Computed values

crystal  symmetry  system  functional  remark  result
Mg2HgS3  Fdd2  -  LAK  doubtful: it includes the strain energy of another functional's geometry  energy of formation -1.15 eV/atom
Ba2Au2Sn (100) surface  Immm  thickness t = 9.5 Å  LDA  -  surface energy 0.91 J/m2
Y3ZnN  Pnma  -  r²SCAN  doubtful: the average over energy may be far from the value at the Fermi level itself, and can even change the other way  density of states within about 0.4 eV of the Fermi level 0.291 states/eV per atom
Ta3Nb5 (110) surface  P4/mmm  thickness t = 6.9 Å  r²SCAN  -  work function 4.69 eV
LaPSe  Pnma  -  PET-OMAD-S (machine-learned potential)  -  lowest optical phonon at the zone centre (negative if imaginary) 54.09 cm⁻¹
Zn4SSeTe2  P-4m2  -  HSE06  -  theoretical band gap 1.93 eV
MnTa2F12  P-1  2D slab, 2-layer-thick film  rVV10  -  net moment 0.33 μB/atom
B4P2AsSb  R3m  -  PBEsol  -  elastic constant C33 349.0 GPa; elastic constant C44 112.0 GPa; Poisson's ratio (Hill average) 0.158; Vickers hardness (empirical estimate) 18.80 GPa; longitudinal speed of sound in a polycrystal 8.144 km/s; transverse speed of sound in a polycrystal 5.191 km/s